Simulation summary

According to ωB97X-D3(BJ), the oxidative addition reaction CuCl + CH3CH2I → Cu(C2H5)ClI in the gas phase has an activation entropy ΔS‡ at 298 K and 1 bar (triplet pathway, relative to isolated reactants) of -120.8 J/(mol K) and a zero-point energy contribution to the activation enthalpy relative to the separated reactants on the triplet pathway of -3.0 kJ/mol.

At the ωB97X-D3(BJ) level, gaseous AlH(OMe) (name: hydrido(methoxo)aluminium) shows a central atom–ligand distance d(Al–H) of 1.601 Å, an aluminum–oxygen distance of 1.691 Å and a hydrogen–aluminum–oxygen angle of 114 deg.

At the r²SCAN-D4/SMD//B3LYP-D4 level, the reaction in water with HF and Si(NH2)3(NHSi(OH)3) as reactants and SiF(NH2)3 and Si(OH)3(NH2) as products (un-ionized molecules at 1 M in pure water, without explicit solvation) (remark: checked against only a few measurements; the continuum hydrates HF too weakly) shows a ΔrG(25 °C) of -85.2 kJ/mol.

At the DFT (PBEsol) level, an uncharged 180° domain wall in an NbOI2-type monolayer of NbOBr2 (started within a pair of chains, two walls per 4 cells) (remark: not checked against measurements; the wall may be at a saddle, and functionals differ widely) shows a domain wall energy (negative if stripe domains are favored) of 0.72 meV/Å, a wall width (from the steepest gradient between rows) of 3.1 Å and a maximum polar displacement within a domain as a fraction of the single-domain value of 1.

At the ωB97M-V without VV10//ωB97X-D3(BJ) level, gaseous SnCl4(PH3) (name: tetrachloro(phosphine)tin) shows a molecular dipole moment of 5.00 D.

At the scalar-relativistic CCSD(T) level, an isolated pair of neutral Al and Ga atoms (lowest electronic state found, relative to the separate atoms) (remark: not checked against measurements) shows an interaction potential at an internuclear distance of 1.8 Å of 1.709 eV, an interaction potential at an internuclear distance of 2 Å of -0.204 eV and an interaction potential at an internuclear distance of 2.2 Å of -1.015 eV.

According to ωB97M-V//r²SCAN+rVV10, the reaction O-H* + SiMe3(NMe2) → O-SiMe3* + HNMe2 (first ligand exchange) on amorphous HfO2 with 6.7 OH per nm² (1.19 nm² cell) (remark: r2SCAN+rVV10 missed its lab check on barriers; one patch of a glass that a learned potential made; the saddle covers only part of the step) has an activation energy from the adsorbed state of 0.94 eV, an ETS − E(separated reactants) of -0.20 eV, a reverse barrier from the adsorbed products of 1.33 eV and an overall reaction barrier, maximum energy rise from any state to a subsequent state, including product desorption of 0.94 eV.

At the r2SCAN meta-GGA level, C on S's site next to N on S's site in 2H-MoS2 (P63/mmc) (2H polytype, at the measured lattice, charge -1) (remark: such values missed their lab check, which had only other elements) shows a Mo 3d ΔBE (initial state, defective minus perfect crystal, 3-atom average at 1.9 Å from the defect center) of -0.58 eV and a S 2p ΔBE (initial state, defective minus perfect crystal, 11-atom average at 3.5 Å from the defect center) of -0.48 eV.

At the r²SCAN+rVV10 with HSE06 band edges level, Sb replacing Mo in 2H-molybdenum ditelluride (P6_3/mmc) (remark: a charge may not be stable; this method missed its lab check on levels) shows a zero-phonon line for electron capture in charge state 0 of 0.64 eV.

According to LAK + Landauer transport, C interstitial at the asymmetric Σ17 (1 -5 5)/(-7 -1 1) grain boundary in bcc Mo (misorientation 61.9°) (site 3 of 64, sorted from most to least stable with an ML potential, 0.71 solute atoms nm⁻²) (remark: the same calculation in r2SCAN missed its lab check on pure metals' clean boundaries) has a ΔRA relative to the clean boundary of -0.034 fΩ m², a resistance-area product of 0.991 fΩ m², a 1 − T̄ for electrons incident from the (1 -5 5) grain (T̄ = mean transmission probability) of 52.2 %, a 1 − T̄ for electrons incident from the (-7 -1 1) grain (T̄ = mean transmission probability) of 54.9 % and an areal Landauer conductance of 0.5405 ×10¹⁵ S/m².

According to transition-state theory on optB88-vdW//r²SCAN+rVV10, the reaction N-H* + HfCl4 → N-HfCl3* + HCl at a full inhibitor layer of benzotriazole (bound by benzotriazole + NH2* → C6H4N3* + NH3; 3.4 per nm²) on amorphous Si3N4 with surface densities of 4.3 NH2 and 4.3 NH per nm² (supercell area 1.16 nm², p_gas = 10 Pa) (remark: not checked against measurements; from a constrained structure, not a true saddle; its edge-sharing tetrahedra may be unusually reactive; one patch of a glass that a learned potential made; the slab has a lower form; with estimated vibrations) has a log10 of the net turnover frequency in s⁻¹ at 150 °C, neglecting competing reactions of -16.0, a log10 of the net turnover frequency in s⁻¹ at 250 °C, neglecting competing reactions of -13.3 and a log10 of the net turnover frequency in s⁻¹ at 350 °C, neglecting competing reactions of -11.5.

At the HSE06 + one-dimensional multiphonon theory level, a pair made of an interstitial H atom and a Sn substitutional in germanium (total spin moment of 1 μB in the 0 charge state and 0 μB in the -1 charge state) (remark: one charge is never the lowest (negative U); other routes probably dominate; such values missed their lab check badly, and real capture can be far faster) shows a direct MPE electron capture cross section at room temperature (initial charge 0) of 1.5e-21 cm², a direct MPE electron capture cross section at 450 K (initial charge 0) of 9e-20 cm², a nonradiative electron capture coefficient at room temperature, direct multiphonon emission, for a center initially in charge state 0 of 3.9e-14 cm³/s and an apparent activation energy for thermally activated electron capture, from σn(T) near 300 K, capture at charge 0 of 0.29 eV.